Computed values

| Formula | Symmetry | Method | Result |
|---|---|---|---|
| Co₂NbMg | Fm-3m, cubic | DFT (r2SCAN) | partial DOS of Nb 4d states at EF per eV and Nb atom 0.47; partial DOS of Co 3d states at EF per eV and Co atom 0.27 |
| Al₃Mn₄Zr₂C₃ | C2/c, monoclinic | DFT (r2SCAN) | partial DOS of Zr 4d states at EF per eV and Zr atom 0.43; partial DOS of Mn 3d states at EF per eV and Mn atom 0.59; partial DOS of Al 3p states at EF per eV and Al atom 0.12; partial DOS of C 2p states at EF per eV and C atom 0.11 |
| PtLa₃Ge₃ | C2/m, monoclinic | DFT (r2SCAN) | partial DOS of La 5d states at EF per eV and La atom 0.43; partial DOS of La 4f states at EF per eV and La atom 0.048; partial DOS of Pt 5d states at EF per eV and Pt atom 0.13; partial DOS of Ge 4s states at EF per eV and Ge atom 0.016; partial DOS of Ge 4p states at EF per eV and Ge atom 0.16 |
| Ba2Pt3AuZn4 | P-4m2 | DFT (r2SCAN) | partial DOS of Ba 5d states at EF per eV and Ba atom 0.41; partial DOS of Pt 5d states at EF per eV and Pt atom 0.19; partial DOS of Au 5d states at EF per eV and Au atom 0.053; partial DOS of Zn 3d states at EF per eV and Zn atom 0.006 |